Simulation summary

RbCuMoCl6 (C2) by r2SCAN+U+rVV10 -> Cu quadrupolar coupling magnitude 88.9 MHz, frequency of the uppermost Cu NQR line 44.5 MHz, V<sub>zz</sub>(Mo) 2.49 ×10²¹ V/m², η of the EFG at Mo 0.00, Mo quadrupolar coupling magnitude 1.33 MHz, frequency of the uppermost Mo NQR line 0.398 MHz
Mg<sub>4</sub>ScZn<sub>5</sub> (P4/mmm) by r2SCAN -> reflection dip wavelength λ<sub>dip</sub> 420 nm, dip reflectance 69 %
TiNbCrIr (F-43m) by r2SCAN -> real permittivity ε′ at 633 nm -2.8, imaginary relative permittivity (2nk) at 633 nm 43
ZnPdPt2O6 (Cmmm) by r2SCAN shifted to the HSE06 gap -> refractive index along the a axis at 589 nm 2.91, index of refraction along b at a wavelength of 589 nm 2.97, c-axis refractive index at 589 nm 3.17
C<sub>11</sub>H<sub>11</sub>IN<sub>4</sub>O (P-1) by r2SCAN+rVV10 -> effective mass of electrons at an angle of 18° to the normal of the ab plane 5.4 m0, electron mass in a direction 18° away from the perpendicular to the b–c plane 15 m0, effective mass of electrons (22° from the normal to the a–c plane) 17 m0
Ag<sub>3</sub>C<sub>6</sub>K<sub>2</sub>N<sub>6</sub>Na (P-31m) by r2SCAN -> frequency of the uppermost N NQR line 3.02 MHz
Br<sub>2</sub>FGa (Pnna) by r2SCAN+rVV10 -> hull distance 60 meV atom⁻¹, E<sub>coh</sub> 3.25 eV per atom, ρ 3.63 g/cm³
AsHf<sub>3</sub>P<sub>2</sub> (P6<sub>3</sub>/mmc) by r2SCAN -> unscreened Drude ħω_p 4.23 eV, smallest eigenvalue of the unscreened plasma frequency tensor 4.06 eV, lowest plasmon frequency 19.68 eV, localized surface plasmon resonance quality factor −ε<sub>1</sub>/ε<sub>2</sub> at 633 nm 0.53, percentage of solar radiation absorbed by an opaque slab 40 %, T<sub>lum</sub> (film thickness 10 nm) 37 %
FeRu<sub>4</sub>V<sub>5</sub> (P4/mmm) by r2SCAN -> intensity reflection coefficient at 450 nm 63 %, intensity reflection coefficient at 550 nm 56 %, intensity reflection coefficient at 633 nm 58 %, intensity reflection coefficient at 650 nm 58 %
Y2I2Cl (C2/m) by r2SCAN+rVV10 -> first-neighbor distance r(Y–Cl) 2.70 Å, first-neighbor distance r(Y–I) 3.09 Å
ordered NiGa<sub>0.5</sub>Al<sub>0.5</sub> (P4/mmm) by r2SCAN -> average net Bader charge per Ni atom -1.08 e, average net Bader charge per Ga atom 0.27 e, average net Bader charge per Al atom 1.89 e
RbIrCdH6 (P312) by r2SCAN -> rigidity modulus 9.7 GPa, Young's modulus 26.5 GPa, negative ratio of transverse to axial strain 0.37, ρ 5.17 g/cm³, incompressibility K 30.8 GPa, universal elastic anisotropy index 7.9
Ta4WC5 (R-3m) by r2SCAN -> plasma frequency ω<sub>p</sub> 6.85 eV, RMS Fermi velocity 7.72 ×10⁵ m/s, ρλ 8.44 ×10⁻¹⁶ Ω m², smallest intraband plasma frequency 6.65 eV, ω<sub>p</sub>,max 6.94 eV, ρλ product along the best axis 8.16 ×10⁻¹⁶ Ω m²
Fe<sub>2</sub>MnPt (I4/mmm) by r2SCAN -> interband ε<sub>2</sub> at 3 eV 20, interband ε<sub>2</sub> at 5 eV 6.6
Ca<sub>3</sub>Ni<sub>8</sub>Y (R3m) by r2SCAN -> d(log moment)/d(log volume) 4.31, incompressibility K 106 GPa
InCmS<sub>3</sub> (Pmc2<sub>1</sub>) by r2SCAN -> net magnetic moment 0.00 μB per formula unit